Calculated properties

Crystal & Space group & Case & Theory & Remark & C–Zn nearest-neighbour bond length for charge -2 [angstrom] & C off-site displacement, q = -2 [angstrom] \\
\hline
ordered Mg$_{0.5}$Zn$_{0.5}$Se & P$\bar{4}$m2, #115 & C$_\text{Se}$ center, alloy with ordered site occupancies & DD-RSH-CAM & this charge state isn't settled & 1.95 & 0.10 \\